hexagonal O1 Sc2 [P6_3mc] was studied in MACE-MPA-0 (machine-learned potential) (remark: without LO-TO splitting), where its highest Γ-point phonon frequency equals 359 1/cm.

Within DFT (PBEsol), tetragonal Ba2 H2 Se1 [I4/mmm] (remark: without LO-TO splitting) is found to have a highest Γ-point phonon frequency of 856 1/cm.

tetragonal Al1 Cu1 Te2 [I-42d] (biaxially strained by -2.4% in the (001) plane, cell otherwise fixed) was studied in hybrid DFT (HSE06) (remark: without LO-TO splitting), where its highest Γ-point phonon frequency equals 345 1/cm.

cubic Co1 Ga1 Ge1 [F-43m] was studied in SevenNet-l3i5 (machine-learned potential) (remark: without LO-TO splitting), where its highest Γ-point phonon frequency equals 227 1/cm.